formula  case  theory  remark  C_Q (e²qQ/h) of ¹⁷O [MHz]  quadrupolar asymmetry parameter ηQ
a-InGaZnO4 (low density, 5.24 g/cc)  O atom (of a hydroxyl; neighbours Ga at 1.88 Å (which has 4 O), In at 2.15 Å (5 O); H at 0.966 Å; 0.97 Å from the defect) at interstitial H (charge +1; as a hydroxyl; nearest metals Ga at 2.4 Å, In at 2.6 Å, Zn at 3.2 Å, Zn at 3.4 Å and Ga at 3.8 Å)  HSE06 on r2SCAN geometries  such values missed their lab check; a learned potential made the glass; the structure isn't a minimum in HSE06; the sign means little, as η is near 1  7.66  0.86